Crystal, Space group, Functional, Remark, Energy of mixing from V5S4 and Fe5S4 in the I4/m structure [meV/atom]
V2Fe3S4, Cm, MS1, doubtful: it includes the strain energy of another functional's geometry, -9.515